Simulation summary

Crystal	Functional	Remark	Result
the reaction CH3C(C)CH2* → CH3C(C)CH* + H* on Mo(110)	harmonic transition-state theory on optB88-vdW//rev-vdW-DF2	the same calculation in rev-vdW-DF2 missed its lab check on barriers	200 °C forward rate constant, log10(k/s⁻¹) 9.6; 300 °C forward rate constant, log10(k/s⁻¹) 10.3; 400 °C forward rate constant, log10(k/s⁻¹) 10.8; base-10 logarithm of the per-site reverse rate constant in s⁻¹ at 300 °C and unit coverages 4.7
Ru(10-11): cyclo[CH(CH2CH3)CH2CH2CH2CH2CH2]* → cyclo[C(CH2CH3)CH2CH2CH2CH2CH2]* + H*	harmonic transition-state theory on rev-vdW-DF2	this method missed its lab check on barriers	200 °C forward rate constant, log10(k/s⁻¹) 4.6; 300 °C forward rate constant, log10(k/s⁻¹) 5.9; 400 °C forward rate constant, log10(k/s⁻¹) 6.9; base-10 logarithm of the per-site reverse rate constant in s⁻¹ at 300 °C and unit coverages 5.5; log10 of the reactive sticking coefficient at 300 °C -2.1